DFT results

Crystal; Space group; Method; Result
barium lead tungsten oxide (Ba2PbWO6); C2/m; DFT (r2SCAN); distance to the next valence band 1.18 eV
intermetallic ZrNi4Ag; F-43m; DFT (r2SCAN); magnetic moment 0.0 μB per atom
PtPS4; P-1; r2SCAN+rVV10; "shear modulus 7.7 GPa; Young's modulus 19.9 GPa; Poisson ratio 0.29; density 4.08 g/cm³; hydrostatic bulk modulus 13.2 GPa; universal anisotropy index 6.3"
La8CO4N3; R-3m; DFT (r2SCAN); "absorption of a small sphere in water (400 to 700 nm) 13 μm²/μm³; absorption of a small sphere in water (700 to 1350 nm) 30 μm²/μm³"
intermetallic Fe5IrAl6; Cmmm; DFT (r2SCAN); "mean Bader charge (Fe) -1.31 e; mean Bader charge (Ir) -3.60 e; mean Bader charge (Al) 1.69 e"
intermetallic LaSc2Pt4Al; R-3m; DFT (r2SCAN); "plasma frequency 2.93 eV; rms Fermi velocity 2.83 ×10⁵ m/s; resistivity times mean free path 18.5 ×10⁻¹⁶ Ω m²; lowest plasma frequency 2.91 eV; highest plasma frequency 2.98 eV; resistivity times mean free path along best axis 16.0 ×10⁻¹⁶ Ω m²"
C32H30Cu2N6O6; P-1; hybrid DFT (HSE06); computed least direct gap 3.55 eV
palladium zirconium chloride (PdZr6Cl15); Im-3m; r2SCAN+rVV10; "plasma frequency 1.20 eV; rms Fermi velocity 1.68 ×10⁵ m/s; resistivity times mean free path 59.8 ×10⁻¹⁶ Ω m²"